First-principles data

HSE06 on r²SCAN geometries predicts that a Zn atom (neighbours O at 1.93, 1.93 and 2.00 Å; H at 1.75 Å; nearest metal Ga at 2.85 Å; 1.75 Å from the defect) at an O vacancy holding one H (charge 0; as H on metal; the missing O was bonded to 3 In; nearest metals In at 1.8 Å, In at 2.0 Å, In at 2.2 Å, Zn at 3.1 Å and Zn at 3.3 Å) in amorphous InGaZnO4 with a low mass density of 4.75 g cm⁻³ (remark: a learned potential made the glass; it may ionize in a larger cell; this form is never the stable one in HSE06) has a spin-up minus spin-down s-electron count in the atomic PAW sphere of 0.014 electrons, an on-site p spin magnetisation within the PAW radius of 0.020 electrons and a local d spin magnetization in the PAW sphere of 0.007 electrons.